DFT results

Q: What does LDA give for ordered Mg0.5Cd0.5Sc4Zr [I4/mmm] (remark: doubtful: it includes the strain energy of another functional's geometry)?
A: The alloy formation enthalpy from the P4/mmm parent compounds MgSc4Zr and CdSc4Zr is -5.676 meV atom⁻¹.